Calculated properties

compound & space group & system & functional & result \\
\hline
Sm3AlC & Pm-3m & - & HISS & density of states within about 0.4 eV of the Fermi level 0.399 states/eV per atom; spin polarisation near the Fermi level -18.23 %; largest spin moment on one atom 4.975 μB \\
TaNb3VN5 & Amm2 & neutral nitrogen vacancy (Vac_{N}) (site 1 of 5), simulation box of 50 atoms & DFT-PBEsol & density of states within about 0.4 eV of the Fermi level 0.235 states/eV per atom \\
YPdAl5 & P4/mmm & neutral palladium antisite on the aluminum site (Pd_{Al}) (12-fold site), simulation box of 28 atoms & DFT-r2SCAN & density of states within about 0.4 eV of the Fermi level 0.253 states/eV per atom \\
CaMg5Ga2 & C2/m & - & BEEF-vdW & density of states within about 0.4 eV of the Fermi level 0.386 states/eV per atom \\